Calculated properties

[r2SCAN] PtSO4 in C2/c: formation energy = -0.96 eV per atom
[r2SCAN+rVV10] AuCaSb in F-43m: magnetic moment = 0.00 μB per atom